Calculated properties

HfO2 (Pbcn, SG 60) with erbium at 6.25% of cation sites, charge neutrality being kept by oxygen vacancies at 1.56% of oxygen sites, zero pressure, one Hf30Er2O63 SQS; DFT (PBEsol) (remark: not checked against measurements); shortest edge of the pseudocubic cell 4.947 Å; middle edge of the pseudocubic cell 5.204 Å; longest edge of the pseudocubic cell 5.674 Å
the aqueous cleavage of the Hf-O bond of Hf(OH)3-OHf(OH)3 (a cluster model of HfO2) by NH3, 3 further explicit waters, etchant at 1 mol/L, a path on which the metal first binds the new group; LC-ωPBE-D3(BJ)/SMD//B3LYP-D4 (remark: this method missed its lab check; the metal has fewer neighbors than in many solids, so may react far more easily than its film; the metal may hold too few waters; ωB97M-V's barriers on metals are below measured ones; forms with a further bridge, which can be much lower, were left out); Gibbs energy barrier at 25 °C (largest rise from the reactants or any minimum reached first) 68.0 kJ/mol; log10 of the Eyring rate per bond in s⁻¹ (25 °C, 1 mol/L of etchant) 0.9